zincblende ZnSe (F-43m), Ge_Zn center, q = +2 by DFT-r2SCAN → Bader charge of Se (mean over 4 atoms 2.4 Å from the defect's centre) -0.68 e, Bader charge of Zn (mean over 11 atoms 4.1 Å from the defect's centre) 0.81 e